Simulation summary

According to r2SCAN+rVV10, brookite TiO2:Sn (3 Sn_Ti in 8 f.u.) (one SQS supercell relaxed to zero stress, P1 symmetry) (remark: not checked against measurements; the brookite cell's phonons weren't tested) has an average bond length at the Ti sites of 1.954 Å, an effective CN of Ti atoms of 5.8, an average bond length at the Sn sites of 2.045 Å and an effective CN of Sn atoms of 6.

At the HSE06 on r2SCAN geometries level, an O atom (neighbours Ga at 1.92 Å (which has 5 O), Zn at 2.04 Å (4 O), Zn at 2.14 Å (4 O), In at 2.19 Å (6 O); 2.29 Å from the defect) at an O vacancy holding one H (charge +1; as H on metal; the missing O was bonded to 1 In, 1 Ga and 2 Zn; nearest metals Zn at 1.6 Å, In at 2.0 Å, Ga at 2.5 Å, Zn at 3.1 Å and Zn at 3.3 Å) in amorphous 1:1:2 indium-gallium-zinc oxide (remark: such values missed their lab check; a learned potential made the glass; includes a lasting rearrangement of the glass) shows a ¹⁷O quadrupolar coupling constant C_Q of -1.94 MHz and an electric field gradient asymmetry parameter of 0.27.

At the rev-vdW-DF2//r2SCAN+rVV10 level, the reaction H(g) + H* → H2(g) (abstraction by a radical) at a surface Si atom on H-passivated Si(001)-(2×1) with one C atom immediately below the reaction site (2.36 nm² surface cell) (remark: not checked against measurements) shows a ΔE_ads before reaction (negative if bound) of -0.07 eV, an energy of the separated products relative to the separated reactants of -1.20 eV, an E_rxn with the gaseous product still adsorbed, relative to the separated reactants of -1.25 eV and an energy of desorption of the gaseous product of 0.05 eV.

According to DFT-HSE06, Si dangling bond back-bonded to two Si and one O near the interface of the Al2O3/SiO2/Si(001) stack (0.6 Å into the silicon from its upper (001) interface with SiO2 (interface 1)) (remark: one site in one model; this method failed its lab check) has a defect level for the vertical transition from charge +1 to 0, measured from the silicon valence band edge of 0.70 eV, an energy gained by relaxing the defect in charge state 0 from the geometry of charge state +1 of 0.50 eV and a mass-weighted structural difference between the equilibrium geometries in charge states +1 and 0 of 3.0 amu^½ Å.